{"formula": "NaTiO(PO4)", "sg": "Cc", "xc": "DFT-PBEsol", "net magnetic moment [μB per atom]": 0.00}
{"formula": "YBiI6", "sg": "R3", "xc": "DFT (r2SCAN)", "density [g/cm³]": 4.77, "energy above competing phases [meV/atom]": 1, "cohesive energy [eV/atom]": 2.83}
{"formula": "K2Se2 (dipotassium diselenide)", "sg": "Cmce", "xc": "r2SCAN+rVV10", "energy above competing phases [meV/atom]": 26}
{"formula": "KLiBeF4", "sg": "R3", "xc": "hybrid DFT (HSE06)", "computed least direct gap [eV]": 9.24}
{"formula": "LuMo6Se8 Chevrel phase", "xc": "DFT (r2SCAN)", "formation energy [eV per atom]": -0.80}
{"formula": "Li5Au8Sn3", "sg": "Pm-3m", "xc": "linear response in r2SCAN", "electron-phonon coupling λ in r2SCAN": 0.69}
{"formula": "chalcopyrite BeSiAs2", "sg": "I-42d", "xc": "a fit to the RPA's screening (on r2SCAN's bands)", "inverse range of the screening [Å⁻¹]": 1.24}
{"formula": "Sr3(AsO4)2 (tristrontium diarsenate)", "sg": "R-3m", "xc": "DFT (r2SCAN)", "electronic permittivity": 3.15, "lowest optical vibration at Γ [cm⁻¹]": -25, "highest vibration at Γ, with the longitudinal shift [cm⁻¹]": 934}